First-principles data

MS2 gives GaB2NAs2 (No. 156) (remark: doubtful: it includes the strain energy of another functional's geometry) an energy of formation of -0.2 eV per atom.
HSE gives LaGdCo6B4 (P6/mmm) (remark: doubtful) an energy of formation of -0.2 eV per atom.
GGA-PBEsol predicts that Ag2HgSiS2Te2 (Fmm2) has an energy of formation of -0.2 eV per atom.
SevenNet-0 (machine-learned potential) predicts that HfPtNiCu (No. 47) has an energy of formation of -0.6 eV per atom.